Simulation summary

1. HoAsO4 (holmium orthoarsenate) in #141: DFT-r2SCAN 11 component of the elastic stiffness tensor in Voigt notation 269 GPa, 12 component of the elastic stiffness tensor in Voigt notation 44.4 GPa, 13 component of the elastic stiffness tensor in Voigt notation 98.9 GPa, 33 component of the elastic stiffness tensor in Voigt notation 342 GPa, 44 component of the elastic stiffness tensor in Voigt notation 69.5 GPa, 66 component of the elastic stiffness tensor in Voigt notation 21.8 GPa
2. Y3RhIr2Ga2Sn in #38: DFT-r2SCAN 44 component of the elastic stiffness tensor in Voigt notation 28.1 GPa, 55 component of the elastic stiffness tensor in Voigt notation 51.1 GPa, 66 component of the elastic stiffness tensor in Voigt notation 59.0 GPa
3. ZnBeSe2 in Pmn21: DFT-r2SCAN 11 component of the elastic stiffness tensor in Voigt notation 124 GPa, 12 component of the elastic stiffness tensor in Voigt notation 50.1 GPa, 13 component of the elastic stiffness tensor in Voigt notation 32.5 GPa, 22 component of the elastic stiffness tensor in Voigt notation 134 GPa, 23 component of the elastic stiffness tensor in Voigt notation 36.2 GPa, 33 component of the elastic stiffness tensor in Voigt notation 145 GPa
4. ZrZn2Ge in #123: DFT-r2SCAN 11 component of the elastic stiffness tensor in Voigt notation 210 GPa, 12 component of the elastic stiffness tensor in Voigt notation 80.7 GPa, 13 component of the elastic stiffness tensor in Voigt notation 65.6 GPa, 33 component of the elastic stiffness tensor in Voigt notation 170 GPa, 44 component of the elastic stiffness tensor in Voigt notation 63.2 GPa, 66 component of the elastic stiffness tensor in Voigt notation 67.5 GPa
5. Ca3YZr2As6 in C2/m: DFT-r2SCAN 11 component of the elastic stiffness tensor in Voigt notation 127 GPa, 12 component of the elastic stiffness tensor in Voigt notation 37.9 GPa, 13 component of the elastic stiffness tensor in Voigt notation 49.8 GPa, 22 component of the elastic stiffness tensor in Voigt notation 127 GPa, 23 component of the elastic stiffness tensor in Voigt notation 50.2 GPa, 33 component of the elastic stiffness tensor in Voigt notation 112 GPa
6. Ni(NH3)2C2O4 in #15: r2SCAN+U+rVV10 11 component of the elastic stiffness tensor in Voigt notation 35.7 GPa, 12 component of the elastic stiffness tensor in Voigt notation 19.0 GPa, 13 component of the elastic stiffness tensor in Voigt notation 19.4 GPa, 22 component of the elastic stiffness tensor in Voigt notation 36.0 GPa, 23 component of the elastic stiffness tensor in Voigt notation 31.6 GPa, 33 component of the elastic stiffness tensor in Voigt notation 51.5 GPa
7. Y3Pd2In4 in #174: DFT-r2SCAN 11 component of the elastic stiffness tensor in Voigt notation 136 GPa, 12 component of the elastic stiffness tensor in Voigt notation 46.3 GPa, 13 component of the elastic stiffness tensor in Voigt notation 75.2 GPa, 33 component of the elastic stiffness tensor in Voigt notation 90.9 GPa, 44 component of the elastic stiffness tensor in Voigt notation 64.1 GPa
8. Sr2Pb3 in P4/mbm: DFT-r2SCAN 11 component of the elastic stiffness tensor in Voigt notation 49.8 GPa, 12 component of the elastic stiffness tensor in Voigt notation 37.8 GPa, 13 component of the elastic stiffness tensor in Voigt notation 17.6 GPa, 33 component of the elastic stiffness tensor in Voigt notation 64.8 GPa, 44 component of the elastic stiffness tensor in Voigt notation 20.2 GPa, 66 component of the elastic stiffness tensor in Voigt notation 15.6 GPa
9. Mg2MnNb2O8 in #15: r2SCAN+U 44 component of the elastic stiffness tensor in Voigt notation 75.7 GPa, 55 component of the elastic stiffness tensor in Voigt notation 57.2 GPa, 66 component of the elastic stiffness tensor in Voigt notation 51.1 GPa, 15 component of the elastic stiffness tensor in Voigt notation -10.6 GPa, 25 component of the elastic stiffness tensor in Voigt notation -1.7 GPa, 35 component of the elastic stiffness tensor in Voigt notation -22.7 GPa
10. C5H4CuN3O in #62: r2SCAN+rVV10 44 component of the elastic stiffness tensor in Voigt notation 11.0 GPa, 55 component of the elastic stiffness tensor in Voigt notation 3.9 GPa, 66 component of the elastic stiffness tensor in Voigt notation 3.7 GPa
11. Na5Co3F14 in #14: r2SCAN+U 11 component of the elastic stiffness tensor in Voigt notation 88.4 GPa, 12 component of the elastic stiffness tensor in Voigt notation 17.6 GPa, 13 component of the elastic stiffness tensor in Voigt notation 31.2 GPa, 22 component of the elastic stiffness tensor in Voigt notation 90.3 GPa, 23 component of the elastic stiffness tensor in Voigt notation 32.1 GPa, 33 component of the elastic stiffness tensor in Voigt notation 69.8 GPa
12. Mg2WMoO6 in #1: r2SCAN+U 11 component of the elastic stiffness tensor in Voigt notation 306 GPa, 12 component of the elastic stiffness tensor in Voigt notation 135 GPa, 13 component of the elastic stiffness tensor in Voigt notation 126 GPa, 22 component of the elastic stiffness tensor in Voigt notation 289 GPa, 23 component of the elastic stiffness tensor in Voigt notation 136 GPa, 33 component of the elastic stiffness tensor in Voigt notation 272 GPa